Ta3V8Al in P3m1 | DFT (r2SCAN) | 450 nm reflectance 59 % | 550 nm reflectance 58 % | 633 nm reflectance 59 % | 650 nm reflectance 59 %
SrCaPtAl in R3m | r²SCAN+rVV10 | 450 nm reflectance 53 % | 550 nm reflectance 54 % | 633 nm reflectance 61 % | 650 nm reflectance 62 %
FeZnSb2 in P-3m1 | DFT (r2SCAN) | 450 nm reflectance 57 % | 550 nm reflectance 57 % | 633 nm reflectance 59 % | 650 nm reflectance 59 %
Ca2Cu3AgSn4 in P-4m2 | DFT (r2SCAN) | 450 nm reflectance 46 % | 550 nm reflectance 40 % | 633 nm reflectance 63 % | 650 nm reflectance 65 %